PBE gives InGaAl2Sb4 [I-42m] an enthalpy of mixing ΔH_mix from the P-4m2 end members GaAlSb2 and InAlSb2 of -0.463 meV/atom, a harmonic mean of the directional hole effective masses of 0.064 mₑ, a Voigt–Reuss–Hill shear modulus of 26.84 GPa, an aggregate Young's modulus Y (VRH) of 67.25 GPa, a maximum phonon frequency at Γ (simulation cell) of 313.1 1/cm and a Poisson's ratio ν_H in the Hill approximation of 0.253.